According to r²SCAN, tetragonal ZnBaH4 in I4_1/amd, no. 141 has a Zn–H nearest-neighbor distance of 1.63 Å and a Ba–H nearest-neighbor distance of 2.68 Å.
According to r²SCAN, MgMnGa2 in P4/mmm has a Mn–Ga nearest-neighbor distance of 2.71 Å and a shortest Mg–Mg distance of 2.88 Å.
At the r²SCAN level, triclinic VPdSrO5 in P-1, no. 2 shows a V–O nearest-neighbor distance of 1.67 Å, a Pd–O nearest-neighbor distance of 1.89 Å and a Sr–O nearest-neighbor distance of 2.52 Å.
According to r²SCAN, tetragonal SnInPt6 in P4/mmm, no. 123 has a Pt–In nearest-neighbor distance of 2.84 Å, a shortest Pt–Pt distance of 2.84 Å and a Pt–Sn nearest-neighbor distance of 2.84 Å.
At the r²SCAN level, monoclinic EuRaF5 in C2/c, no. 15 shows a Eu–F nearest-neighbor distance of 2.29 Å and a Ra–F nearest-neighbor distance of 2.75 Å.
At the r²SCAN level, cubic ZnHf in Pm-3m, no. 221 shows a Hf–Zn nearest-neighbor distance of 2.84 Å.
At the r2SCAN+rVV10 level, monoclinic C14H9IN4O2 in P2_1, no. 4 shows a C–H nearest-neighbor distance of 1.08 Å, an O–N nearest-neighbor distance of 1.22 Å, a shortest N–N distance of 1.29 Å, a C–N nearest-neighbor distance of 1.35 Å, a shortest C–C distance of 1.38 Å and a C–I nearest-neighbor distance of 2.11 Å.
At the r2SCAN+rVV10 level, monoclinic C18H16 in P2_1/c, no. 14 shows a C–H nearest-neighbor distance of 1.08 Å and a shortest C–C distance of 1.36 Å.
At the r2SCAN+rVV10 level, BaCe2CuSe5 in I4/mcm shows a Cu–Se nearest-neighbor distance of 2.37 Å, a Ce–Se nearest-neighbor distance of 2.87 Å and a Ba–Se nearest-neighbor distance of 3.46 Å.
According to r²SCAN, tetragonal In2AuAgPd2Zr2 in P-4m2, no. 115 has a Zr–Au nearest-neighbor distance of 2.86 Å, a Zr–Pd nearest-neighbor distance of 2.86 Å, an Ag–In nearest-neighbor distance of 2.87 Å and a Pd–In nearest-neighbor distance of 2.87 Å.
According to r²SCAN, orthorhombic MnMoV2B4 in Pmm2, no. 25 has a shortest B–B distance of 1.80 Å, a Mn–B nearest-neighbor distance of 2.22 Å, a V–B nearest-neighbor distance of 2.23 Å and a Mo–B nearest-neighbor distance of 2.28 Å.
At the r2SCAN+rVV10 level, monoclinic ThSO7Te in P2_1/c, no. 14 shows a S–O nearest-neighbor distance of 1.45 Å, a Te–O nearest-neighbor distance of 1.85 Å and a Th–O nearest-neighbor distance of 2.20 Å.